At the r2SCAN meta-GGA level, NbO2 (P2/c) shows a 4d-projected electron count per Nb site in the occupied bands of 2.8, an occupied Nb 4d band centre relative to EF of -5.28 eV, a 2p-projected electron count per O site in the occupied bands of 4.8 and an occupied O 2p band centre relative to EF of -5.97 eV. According to r2SCAN+rVV10, C₂₃H₂₉O₄P (No. 1) has a bulk modulus of 10 GPa. At the r2SCAN+rVV10 level, AsP₃ (No. 6) shows an EFG Vzz (As) of -13.9 ×10²¹ V/m², an EFG asymmetry (As) of 0.21, an As quadrupolar coupling constant CQ (absolute value) of 105 MHz and a highest-frequency As NQR line of 52.7 MHz. At the r2SCAN meta-GGA level, InAuCuRh (No. 47) shows a worst-axis ρ0λ of 32.8 ×10⁻¹⁶ Ω m². At the r2SCAN meta-GGA level, Ti4InSnN2 (P-6m2) shows an EFG Vzz (N) of 0.01 ×10²¹ V/m². At the r2SCAN meta-GGA level, AuPd₅Fe₄ (No. 123) shows an average interband ε₂ between 800 and 2500 nm of 28. According to r2SCAN meta-GGA, TiAmBa₂O₆ (No. 225) has a magnitude of ms(Am) with SOC of 4.32 Bohr magnetons. At the r2SCAN meta-GGA level, ScRu2Ge2 (I4/mmm) shows an imaginary part of the interband dielectric function at 0.5 eV of 44, an imaginary part of the interband dielectric function at 0.75 eV of 31, an imaginary part of the interband dielectric function at 1 eV of 20, an imaginary part of the interband dielectric function at 1.25 eV of 11, an imaginary part of the interband dielectric function at 1.5 eV of 12 and an imaginary part of the interband dielectric function at 2 eV of 17. According to r2SCAN+U shifted to the HSE06 gap, NiCeTlF₆ (No. 163) has an index of refraction at 589 nm for light polarized perpendicular to the c-axis of 1.55 and a nc(589 nm) of 1.53. At the r2SCAN meta-GGA level, BaSr3In4 (P4/mmm) shows a 5p-projected electron count per Ba site in the occupied bands of 5.9, an occupied Ba 5p band centre relative to EF of -13.92 eV, a 5s-projected electron count per In site in the occupied bands of 1.6, an occupied In 5s band centre relative to EF of -5.11 eV, a 5p-projected electron count per In site in the occupied bands of 2.6 and an occupied In 5p band centre relative to EF of -1.16 eV. At the r2SCAN meta-GGA level, AlCuPd₄ (No. 65) shows an average Bader charge of Pd of -0.54 e, an average Bader charge of Cu of 0.20 e and an average Bader charge of Al of 1.97 e. At the r2SCAN meta-GGA level, AgPt₃La₄ (No. 25) (remark: metallic, and in good metals electrons carry most of the heat) shows a Pugh's ratio B/G of 4.27, a compressional wave velocity of 3.22 km s⁻¹, a transverse speed of sound of 1.36 km s⁻¹, a mean acoustic wave velocity of 1.54 km s⁻¹, a Debye temp. of 154 K and a minimum lattice thermal conductivity κ_min of 0.38 W/mK. At the r2SCAN+rVV10 shifted to the HSE06 gap level, C₁₄H₁₅NO₄ (No. 15) shows a refractive index along the b axis at 589 nm of 1.57, a refractive index at 38° from [001] at a wavelength of 589 nm of 1.85 and a refractive index for 589 nm light polarised at an angle of 42° to the a-axis of 1.96. According to r2SCAN meta-GGA, GaZnScY (No. 216) has a 4d-projected electron count per Y site in the occupied bands of 2.5, an occupied Y 4d band centre relative to EF of -2.13 eV, a 3d-projected electron count per Sc site in the occupied bands of 1.9, an occupied Sc 3d band centre relative to EF of -1.52 eV, a 3d-projected electron count per Zn site in the occupied bands of 9.9 and an occupied Zn 3d band centre relative to EF of -7.40 eV. According to HSE06 hybrid DFT, Rb2IF (P4/nmm) has a calculated smallest direct gap of 5.23 eV, a calculated electronic band gap Eg with SOC included of 4.90 eV and a calculated spin-orbit-corrected direct band-gap energy of 4.90 eV. At the r2SCAN+rVV10 level, IrBa₆O (No. 162) shows a shortest Ba–O bond length of 2.80 Å and a shortest Ba–Ir bond length of 2.96 Å. According to r2SCAN meta-GGA, TaNa₅O₅ (No. 15) has an energy above the ground-state hull of 0.0 meV/atom, a cohesive energy Ec of 4.71 eV per atom, a mass density of 4.09 g/cm3 and a SOC-corrected formation energy of -2.203 eV per atom. At the r2SCAN meta-GGA level, Rh₂LaCaAs₂ (No. 44) shows a N_3d(EF) of Ca in states/(eV·Ca atom) of 0.23, a N_5d(EF) of La in states/(eV·La atom) of 0.43, a N_4f(EF) of La in states/(eV·La atom) of 0.088, a N_4d(EF) of Rh in states/(eV·Rh atom) of 0.69, a N_4s(EF) of As in states/(eV·As atom) of 0.026 and a N_4p(EF) of As in states/(eV·As atom) of 0.47. According to r2SCAN meta-GGA, LaCa₃ (No. 166) has a minimum Ca–Ca interatomic distance of 3.85 Å and a minimum La–La interatomic distance of 3.85 Å. According to r2SCAN meta-GGA, CuRh₆Nb₅ (No. 71) has a calculated band gap Eg of 0.00 eV. At the r2SCAN+rVV10 level, Bi3AuS5 (C2/m) shows a second-order elastic constant C44 of 5.4 GPa, a second-order elastic constant C55 of 17.2 GPa, a second-order elastic constant C66 of 29.2 GPa, a second-order elastic constant C15 of 3.7 GPa, a second-order elastic constant C25 of 4.0 GPa and a second-order elastic constant C35 of 11.3 GPa. According to HSE06 hybrid DFT, YCaF₅ (No. 15) has a calculated smallest direct gap of 9.44 eV and a calculated electronic band gap Eg with SOC included of 9.44 eV. According to r2SCAN meta-GGA, Tl2RhF6 (P-3m1) has a total magnetic moment per atom of 0.00 μB/atom. At the r2SCAN meta-GGA level, PdMgSi (No. 14) shows an imaginary part of the interband dielectric function at 3 eV of 14 and an imaginary part of the interband dielectric function at 5 eV of 6.4. At the r2SCAN meta-GGA level, Sn₂PtBaGe (No. 107) shows a shortest Pt–Ge bond length of 2.47 Å, a shortest Pt–Sn bond length of 2.70 Å and a shortest Ba–Ge bond length of 3.52 Å. According to r2SCAN meta-GGA, GdPb₂SbO₆ (No. 12) has a 2p-projected electron count per O site in the occupied bands of 5.0 and an occupied O 2p band center relative to the valence band maximum of -2.25 eV. According to r2SCAN meta-GGA, RhEuSr₃O₆ (No. 167) has an EFG Vzz (Sr) of -4.90 ×10²¹ V/m², an EFG asymmetry (Sr) of 0.85, a Sr quadrupolar coupling constant CQ (absolute value) of 36.1 MHz, a highest-frequency Sr NQR line of 5.65 MHz, an EFG Vzz (Rh) of 6.80 ×10²¹ V/m² and an EFG asymmetry (Rh) of 0.00. At the r2SCAN+rVV10 level, PtLa₂As (No. 63) shows a real part of the dielectric function at 633 nm of 8.7 and an imaginary dielectric function ε2(633 nm) of 16. According to r2SCAN+U, BiMnSbO6 (P42nm) has a shortest Sb–O bond length of 1.99 Å, a shortest Mn–O bond length of 2.05 Å and a shortest Bi–O bond length of 2.13 Å. At the r2SCAN meta-GGA level, Ta2VCo9 (P4/mmm) shows a Ta magnetic moment of -0.27 Bohr magnetons and a V magnetic moment of -1.12 Bohr magnetons. At the r2SCAN meta-GGA level, Pd4Zn2InSn (P4/mmm) shows an imaginary part of the interband dielectric function at 0.5 eV of 29, an imaginary part of the interband dielectric function at 0.75 eV of 7.2, an imaginary part of the interband dielectric function at 1 eV of 3.1, an imaginary part of the interband dielectric function at 1.25 eV of 1.8, an imaginary part of the interband dielectric function at 1.5 eV of 1.3 and an imaginary part of the interband dielectric function at 2 eV of 2.6. At the r2SCAN meta-GGA level, ZrCoB4 (Pbam) shows an average Bader volume of Zr of 11.3 Å3, an average Bader volume of Co of 9.2 Å3 and an average Bader volume of B of 7.9 Å3.